DFT results

Fm-3m Li2Te(110) on Fm-3m Mg2Sn(110), lattice match 3 by r2SCAN+rVV10 => work of separation 1.06 J/m², shortest distance across 2.81 Å, interface dipole -0.761 eV
R-3m BaNiF6(10-10) on I4/mmm Ca4P2O(001) by r2SCAN+rVV10 => work of separation 2.36 J/m², shortest distance across 1.77 Å, interface dipole 3.20 eV
F-43m BP(110) on Fd-3m Si(110), fit 2 by r2SCAN+rVV10 => work of separation 2.38 J/m², shortest distance across 2.03 Å, interface dipole 0.320 eV
I4/mcm Mo5Ge3(101) on P4_2/mnm ZnF2(101) by r2SCAN+rVV10 (remark: this method failed a lab check: work of separation) => work of separation 1.10 J/m²
R-3c GaF3(01-12) on R-3c RhF3(01-12) by r2SCAN+rVV10 => work of separation 2.15 J/m², shortest distance across 1.89 Å, interface dipole 0.653 eV
F-43m CuI(110) on F-43m NbRuSb(110) by r2SCAN+rVV10 => work of separation 1.55 J/m², shortest distance across 2.56 Å, interface dipole 0.222 eV
P41212 Ti5Si4(100) on P42/mnm MgF2(110) by r2SCAN+rVV10 (remark: this method failed a lab check: work of separation) => work of separation 0.850 J/m²
I4/mmm Ba2ZrO4(110) on C2/c Nb2O5(100) by r2SCAN+rVV10 => work of separation 1.67 J/m², shortest distance across 1.92 Å, interface dipole -2.14 eV
R-3c Al2O3(0001) on P63/mmc MoS2(0001), fit 2 by r2SCAN+rVV10 => work of separation 0.468 J/m², shortest distance across 2.68 Å, interface dipole 0.402 eV
Fm-3m NaCl(100) on P-3m1 Nd2O2Se(01-11), lattice match 2 by r2SCAN+rVV10 => work of separation 0.525 J/m², shortest distance across 2.32 Å, interface dipole -0.323 eV
Pm-3m Mg3NF3(100) on Pnnm FeAs2(101) by r2SCAN+rVV10 => work of separation 0.842 J/m², shortest distance across 2.31 Å, interface dipole -1.33 eV
Pmmn Ag3Sn(100) on P6_3mc AlN(0001)B, lattice match 3 by r2SCAN+rVV10 (remark: this method failed a lab check: work of separation) => work of separation 2.31 J/m²